H-covered Si(001)-(2×1) with unrebonded SB step edges, apart from the reacting sites, reaction SiHCl3(g) → SiCl3* + H* (dissociative adsorption) at two neighbouring atoms of a step's edge (bare Si and bare Si), 4.73 nm² cell by r2SCAN+rVV10 (remark: its electronic state is in doubt) => ZPE contribution to the surface reaction barrier E<sub>a</sub>, referenced to the adsorbed reactant -0.08 eV, zero-point energy correction to the transition-state energy relative to the separated reactants -0.07 eV
α-quartz SiO2(0001) with 9.7 F per nm², etch step (*O)2SiF2 + ClF3(g) → (*O)SiF3 + *OClF2 (ClF3 breaking the Si-O back bond), 1.44 nm² cell by r2SCAN+rVV10 => zero-point energy contribution to the activation energy from the adsorbed state 0.01 eV, zero-point energy correction to the transition-state energy, relative to the separated reactants 0.03 eV, ΔZPE of adsorption before reaction 0.02 eV